Simulation summary

At the rev-vdW-DF2 level, the band of the antisymmetric C-H stretch of CH3 bonded to C (5 modes per cell) at the reacting site after the step N-H* + Hf(NEtMe)4 → N-Hf(NEtMe)3* + HNEtMe on α-cristobalite SiO2(101) with 4.9 NH2 per nm² (1.6 nm² cell) (remark: such values missed their lab check in r2SCAN+rVV10; one of several forms of this termination; the product may have lower forms) shows an intensity-weighted mean harmonic frequency of 3001 1/cm.